Within LAK on r2SCAN geometries, an O atom (bonded to 1 In and 3 Zn; 3.13 Å from the defect) at an O vacancy holding one H (charge +1; as H on metal; the missing O was bonded to 1 In, 1 Ga and 2 Zn; nearest metals Zn at 1.9 Å, Zn at 1.9 Å, In at 2.3 Å, Ga at 2.9 Å and Ga at 3.6 Å) in amorphous mixed oxide of indium, gallium and zinc in the atomic proportions 1:1:2 (remark: such values missed their lab check; a learned potential made the glass) is found to have a C_Q(¹⁷O) of 2.07 MHz.
Within DFT (PBEsol), the type-B close-packed step edge with a triangular microfacet on the N-terminated (111) face of TiN (space group Fm3̄m) (stepped (221) surface, 8.6 Å terraces separated by unreconstructed monolayer-high steps, edge termination favored by PBEsol at the middle of the chemical potential range, least coordinated site N with 3 neighbors, 0.67 N atoms per period short of the bulk-plus-terrace count) is found to have a drop in ledge energy per repeat length on geometry optimization of -1567 meV, an excess broken bonds over the flat terrace per repeat unit of the step edge (bond length ≤ 2.53 Å) of 0.0, a translational period parallel to the ledge of 2.98 angstrom and a step height of 2.43 angstrom.
Within LC-ωPBE-D3(BJ)/SMD//B3LYP-D4, the aqueous reaction of HF with Si(NH₂)₂F–NHSiH₃ (a molecular model of silicon nitride) to cleave the Si–N linkage (1 further explicit water, etchant at 1 mol/L, associative path) (remark: this method missed its lab check) is found to have a G(reactant complex) − G(separated reactants) at 25 °C of 17.1 kJ mol⁻¹, an activation free energy from the separated reactants to the first transition state (Si–F bond formation) at 25 °C of 30.7 kJ mol⁻¹, a Gibbs energy change from the separated reactants to the first intermediate (adduct) at 25 °C of -54.5 kJ mol⁻¹, a Gibbs energy ΔG at 25 °C of transition state 2 (2 hydrogen transfers) referenced to infinitely separated reactants of 24.8 kJ mol⁻¹, a Gibbs free energy of the second intermediate (adduct) relative to the separated reactants at 25 °C of -18.1 kJ mol⁻¹ and a relative Gibbs energy of TS3 (Si-N scission, 25 °C, separated reactants = 0) of -12.5 kJ mol⁻¹.
an SnS-type monolayer of SnSe (at -1% biaxial strain, in a form with the polar displacement turned along the zigzag axis, on the polar form's lattice) was studied in r2SCAN+rVV10 (remark: not checked against measurements), where its ΔE vs. the polar structure equals 54.08 meV per 4-atom cell.
Y₅Ge₄ (space group Cmce) (r²SCAN geometry, b < c < a setting) was studied in HSE06 + Boltzmann transport with a constant relaxation time (remark: the same calculation in r2SCAN missed its lab check on Hall coefficients for a constant mean free path; so anisotropic that a polycrystal's value can lie far from the mean), where its ordinary RH (B ∥ a, B → 0, 295 K) equals 15.0 ×10⁻¹⁰ m³/C, its ordinary Hall coefficient R0 at 295 K in a weak field parallel to b (negative for electron-like carriers) equals 2.67 ×10⁻¹⁰ m³/C, its initial slope dρ_H/dB of the ordinary Hall resistivity at 295 K for B ∥ c (negative if electron-like) equals 6.70 ×10⁻¹⁰ m³/C and its low-field ordinary Hall constant at 295 K, averaged over field directions (positive if hole-like) equals 8.11 ×10⁻¹⁰ m³/C.
gaseous GaBr2I (name: dibromoiodogallium) was studied in r2SCAN-D4//ωB97X-D3(BJ) (remark: not checked against measurements; probably a little low, as the bonds to iodine come out too short), where its vertical electron affinity equals 0.90 eV and its anion vertical detachment energy equals 3.15 eV.
the reaction Si3H8* → SiH3SiH2* + SiH3* on Si-terminated ZrSi2(021) (axes c < a < b) was studied in harmonic transition-state theory on r2SCAN+rVV10//rev-vdW-DF2 (remark: the same calculation in rev-vdW-DF2 missed its lab check on barriers; a pose with a barely broken bond is lower; the saddle is mainly another motion than the bond's breaking), where its log10 kf(200 °C) in s⁻¹ equals 11.6, its log10 kf(300 °C) in s⁻¹ equals 11.7 and its log10 kf(400 °C) in s⁻¹ equals 11.7.
The reaction Si-H* + Ru(chd)(CO)3 → Si-Ru(CO)3(chd·H)* (Ru(chd)(CO)3 = tricarbonyl(1,3-cyclohexadiene)ruthenium) on silicon (100) surface, 2×1 dimer reconstruction, with one hydrogen atom on each dimer atom (A = 1.18 nm², P = 10 Pa) was studied in transition-state theory on rev-vdW-DF2//r2SCAN+rVV10 (remark: this method missed its lab check on sticking probabilities; the product can fall back, so it assumes a further step that takes 1 s; the saddle may be that of another motion; with estimated vibrations), where its lg(r_net / s⁻¹) per site, competing pathways excluded, T = 150 °C equals -12.0, its lg(r_net / s⁻¹) per site, competing pathways excluded, T = 250 °C equals -12.3, its lg(r_net / s⁻¹) per site, competing pathways excluded, T = 350 °C equals -12.4 and its lg(r_net / s⁻¹) per site, competing pathways excluded, T = 450 °C equals -12.5.